We ran r2SCAN meta-GGA on the (110) surface of monoclinic CaZn$_{3}$Ge$_{2}$ [#12] (slab thickness = 7.8 Å) and found that its WF is 3.22 eV. When the (100) surface of orthorhombic ditantalum silicide [#62] (slab thickness = 16.8 Å) is calculated with HSE06 hybrid DFT, the WF is 3.68 eV. When the (110) surface of tetragonal HfPd$_{2}$Au [#123] (slab thickness = 7.3 Å) is calculated with r²SCAN+SOC, the WF is 4.60 eV. When the (010) surface of monoclinic Sn$_{5}$Se$_{6}$ [#12] (slab thickness = 18.4 Å) is calculated with DFT (PBEsol), the WF is 4.65 eV. We ran AM05 on the (101) surface of tetragonal Mn$_{3}$B$_{2}$ [#127] (slab thickness = 5.1 Å) and found that its WF is 3.98 eV. We ran r2SCAN meta-GGA on the (101) surface of tetragonal Ta$_{3}$WRu$_{2}$ [#123] (slab thickness = 12.0 Å) and found that its WF is 4.30 eV. We ran r2SCAN meta-GGA on the (010) surface of monoclinic Pd$_{6}$AuSb$_{2}$ [#12] (slab thickness = 6.2 Å) and found that its WF is 4.78 eV. We ran r²SCAN+SOC on the (11-20) surface of PdAuBi6 [R-3] (3.5 Å film) and found that its WF is 4.31 eV. When the (110) surface of Co4Ni3 [Immm] (4.0 Å film) is calculated with DFT (PBEsol), the WF is 5.16 eV. Measurements on Cr2N (P-31m) find a work function of 3.45 eV (film, 298 K, ion-plasma coating on steel, glow-discharge cleaned, contact potential difference). We ran DFT-LDA on the (10$\bar{1}$0) surface of beta-chromium heminitride [#162] (slab thickness = 16.3 Å) and found that its WF is 4.22 eV. When the (110) surface of tetragonal Fe$_{3}$Co$_{2}$Pd [#123] (slab thickness = 5.8 Å) is calculated with HSE06 hybrid DFT, the WF is 4.74 eV. We ran LDA+SOC on the (100) surface of tetragonal SrPdMnGe$_{2}$ [#119] (slab thickness = 4.3 Å) and found that its WF is 3.61 eV. When a thin film exposing the (100) face of Ag$_{3}$Sn (approximately 9 Å in thickness, {11-20}-oriented in the parent hexagonal frame, palladium in place of the outermost silver) is calculated with HSE06 hybrid DFT, the WF is 4.54 eV. When the (010) surface of orthorhombic MnFe$_{2}$Ni$_{3}$ [#38] (slab thickness = 3.4 Å) is calculated with HSE06 hybrid DFT, the WF is 4.00 eV. We ran v2-sregTM on the (10$\bar{1}$1) surface of rhombohedral ScPd$_{3}$Au$_{3}$ [#148] (slab thickness = 11.8 Å) and found that its WF is 4.69 eV. When the (11-20) surface of Sc2ZrN2 [R-3m] (9.6 Å film) is calculated with HSEsol, the WF is 3.03 eV. When a thin film exposing the (100) face of BaZn$_{2}$Sb$_{2}$ (slab thickness of about 13 Å, indexed in the ordered cell, Zn atoms nearest the surface replaced with Cu) is calculated with DFT (PBEsol), the WF is 3.80 eV. We ran DFT (PBEsol) on a thin film exposing the (110) face of Sc$_{2}$PtSn (slab thickness of about 9 Å, indexed in the ordered cell, Sc atoms nearest the surface replaced with Y) and found that its WF is 3.36 eV. We ran HSE06 hybrid DFT on the (100) surface of HfNiSi2 [P4/nmm] (14.6 Å film) and found that its WF is 4.41 eV. We ran HSE06 hybrid DFT on the (11$\bar{2}$0) surface of hexagonal Hf$_{4}$C$_{2}$SbAs [#187] (slab thickness = 8.4 Å) and found that its WF is 3.88 eV. When the (10$\bar{1}$0) surface of trigonal RuCu$_{2}$Al$_{6}$ [#164] (slab thickness = 10.5 Å) is calculated with HSE06 hybrid DFT (remark: doubtful), the WF is 4.41 eV. When the (110) surface of tetragonal Hf$_{2}$VPt [#123] (slab thickness = 6.9 Å) is calculated with optB86b-vdW, the WF is 4.26 eV. When the (010) surface of MgOsO4 [Cmmm] (13.0 Å film) is calculated with DFT (PBEsol), the WF is 5.69 eV. When a thin film exposing the (001) face of Ta$_{2}$W$_{3}$ (around 8 Å thick, {100} surface in the parent cubic setting) is calculated with r2SCAN meta-GGA, the WF is 4.09 eV. We ran HSE06 hybrid DFT on the (11$\bar{2}$0) surface of hexagonal ordered MnAs$_{0.5}$Sb$_{0.5}$ [#187] (slab thickness = 3.7 Å) and found that its WF is 4.79 eV. We ran DFT-LDA on a thin film exposing the (100) face of MgZrSb (around 11 Å in thickness, indices relative to the ordered structure's axes) and found that its WF is 4.11 eV. We ran HSE06 hybrid DFT on the (100) surface of tetragonal Ti$_{2}$WB$_{2}$ [#127] (slab thickness = 6.0 Å) and found that its WF is 3.90 eV. We ran HISS on the (100) surface of tetragonal ZrTaSi [#129] (slab thickness = 7.6 Å) and found that its WF is 4.13 eV. When a thin film exposing the (10$\bar{1}$1) face of BaGa$_{3}$ (~7 Å thick, outermost Ga replaced by Al) is calculated with HSE06 hybrid DFT, the WF is 3.56 eV. When a two-dimensional (2D) nanosheet of monoclinic HfVS$_{2}$Se$_{2}$ [#12] (1-layer) is calculated with MVS, the WF is 6.22 eV. When the (001) surface of orthorhombic YZr$_{5}$In$_{6}$ [#71] (slab thickness = 20.0 Å) is calculated with DFT (PBEsol), the WF is 3.95 eV. We ran vdW-DF-cx on the (100) surface of tetragonal LaIr$_{2}$B$_{2}$C [#139] (slab thickness = 3.8 Å) and found that its WF is 3.87 eV.